Computed values

Calculations on the reaction RuCpEt(CO)2 → Ru(C5H5)Et(CO)* + CO (RuCpEt(CO)2 = dicarbonyl(cyclopentadienyl)(ethyl)ruthenium) at a full inhibitor layer of (dimethylamino)trimethylsilane (bound by SiMe3(NMe2) + H* → SiC3H9* + C2H7N; 0.7 per nm²) on methylated a-SiO2 representing SiOCH, with surface densities of 2.8 nm⁻² for Si-CH3 and 1.4 nm⁻² for OH (1.45 nm² cell) with r2SCAN+rVV10 (remark: an unconfirmed saddle; one patch of a glass that a learned potential made; the slab may have a lower form) yield a transition-state Bader charge of the reacting O atom of -1.68 e, a transition-state Bader charge of the reacting Ru atom of 0.81 e and a transition-state Bader charge of the reacting C atom of 1.15 e.
With r2SCAN+rVV10, we obtain for the reaction O-H* + MoO2Cl2 → O-MoO2Cl* + HCl at a full inhibitor layer of bis(dimethylamino)dimethylsilane (bound by SiMe2(NMe2)2 + H* → SiC4H12N* + C2H7N; 1.8 per nm²) on amorphous Al2O3 with 7.2 OH per nm² (1.11 nm² cell) (remark: one patch of a glass that a learned potential made; the slab has a lower form) a transition-state Bader charge of the reacting O atom of -1.30 e, a transition-state Bader charge of the reacting H atom of 0.51 e, a transition-state Bader charge of the reacting Mo atom of 2.58 e and a transition-state Bader charge of the reacting Cl atom of -0.57 e.